DFT results

TiNbP2 (Imm2), (100) surface, 6.6 Å slab by rev-vdW-DF2 (remark: doubtful: it includes the strain energy of another functional's geometry) -> surface energy σ 2.61 J m⁻²
In3AsSb2 (Imm2), (010) surface, 6.8 Å slab by PBEsol -> surface energy σ 0.49 J m⁻²
CoNi2Si6 (Immm), (100) surface, 3.8 Å slab by r2SCAN (remark: doubtful: it includes the strain energy of another functional's geometry) -> surface energy σ 1.60 J m⁻²
CuAl5 (Cmmm), (100) surface, 7.9 Å slab by PET-MAD-S 1.6 (machine-learned potential) -> surface energy σ 1.23 J m⁻²
monoclinic cobalt monogermanide, (100) surface, 17.1 Å slab by PBEsol -> surface energy σ 2.00 J m⁻²
Zr2CN (R-3m), (11-20) surface, 4.9 Å slab by r2SCAN -> surface energy σ 3.32 J m⁻²
sodium yttrium tetrafluoride (R-3m), (11-20) surface, 3.8 Å slab by vdW-DF -> surface energy σ 0.48 J m⁻²
Ga3PAsSb (Cm), (010) surface, 6.2 Å film by PBEsol (remark: doubtful: it includes the strain energy of another functional's geometry) -> surface energy σ 0.67 J m⁻²
ordered Cd0.5Hg0.5Te (P3m1), (11-20) surface, 6.9 Å slab by PET-MAD-S 1.6 (machine-learned potential) -> surface energy σ 0.23 J m⁻²
PbSi7 (R3m), (11-20) surface, 9.9 Å slab by r2SCAN+SOC (remark: doubtful: it includes the strain energy of another functional's geometry) -> surface energy σ 1.26 J m⁻²
KO3Cl phase II, (11-20) surface, 17.1 Å slab by r2SCAN+D3(BJ) -> surface energy σ 0.27 J m⁻²
CaF2-type cobalt disilicide, (111) surface, 12.2 Å slab by PBEsol (remark: doubtful: it includes the strain energy of another functional's geometry) -> surface energy σ 1.75 J m⁻²
rock-salt BaS (Fm-3m), (110) surface, 9.1 Å film by PBEsol -> surface energy σ 0.69 J m⁻²
MnFeNi2 (Pmmm), (110) surface, 4.2 Å film by MEAM (force field) -> surface energy σ 1.86 J m⁻²
ordered ZnSe0.5S0.5 (P3m1), (11-20) surface, 9.7 Å slab by r2SCAN -> surface energy σ 0.41 J m⁻²
L10 NiFe (P4/mmm), (101) surface, 10.3 Å film by EAM (force field) -> surface energy σ 1.54 J m⁻²
CuAsN2 (I-42d), (110) surface, 4.8 Å film by SCAN (remark: doubtful: it includes the strain energy of another functional's geometry) -> surface energy σ 0.81 J m⁻²
Ir4Pt (I4/m), (110) surface, 4.3 Å slab by PET-MAD-S 1.6 (machine-learned potential) -> surface energy σ 3.01 J m⁻²
MnP-type ruthenium monophosphide, (100) surface, 8.2 Å slab by PET-MAD-S 1.6 (machine-learned potential) -> surface energy σ 2.26 J m⁻²
Ti3Pd5 (P4/mmm), (110) surface, 7.0 Å slab by PBE -> surface energy σ 1.48 J m⁻²
C40 chromium disilicide, (0001) surface, 6.3 Å slab by r2SCAN -> surface energy σ 2.01 J m⁻²
ordered In0.4Ga0.4Al0.2P (R3m), (11-20) surface, 4.0 Å slab by PET-OMat-S+D3(BJ) (machine-learned potential) -> surface energy σ 0.75 J m⁻²
LiBe2PbGe (P4/nmm), (100) surface, 3.9 Å film by PBE -> surface energy σ 0.46 J m⁻²
beta-cobalt monoaluminide, (110) surface, 8.0 Å slab by PW91 (remark: doubtful: it includes the strain energy of another functional's geometry) -> surface energy σ 2.10 J m⁻²
ordered NbAs0.5P0.5 (Imm2), (010) surface, 3.4 Å slab by PBE (remark: doubtful: it includes the strain energy of another functional's geometry) -> surface energy σ 1.85 J m⁻²
GaNO4 (I-4), (100) surface, 4.5 Å slab by PBE (remark: doubtful: it includes the strain energy of another functional's geometry) -> surface energy σ -0.46 J m⁻²
CdHgS2 (P3m1), (11-20) surface, 8.4 Å film by r2SCAN (remark: doubtful: it includes the strain energy of another functional's geometry) -> surface energy σ 0.30 J m⁻²
niobium(II) oxide (Pm-3m), (110) surface, 16.8 Å slab by r2SCAN -> surface energy σ 2.38 J m⁻²
hcp elemental ruthenium (P6_3/mmc), (0001) surface, 4.2 Å slab by MS2 (remark: doubtful: it includes the strain energy of another functional's geometry) -> surface energy σ 2.99 J m⁻²
ordered Zr0.5Ti0.5S2 (P2_1/m), (010) surface, 5.5 Å slab by r2SCAN (remark: doubtful: it includes the strain energy of another functional's geometry) -> surface energy σ 0.75 J m⁻²
platinum digermanide (Pnnm), (001) surface, 11.7 Å slab by PBEsol -> surface energy σ 1.20 J m⁻²
ordered W0.5Mo0.5 (Cmmm), (010) surface, 11.2 Å slab by PBEsol (remark: doubtful: it includes the strain energy of another functional's geometry) -> surface energy σ 3.34 J m⁻²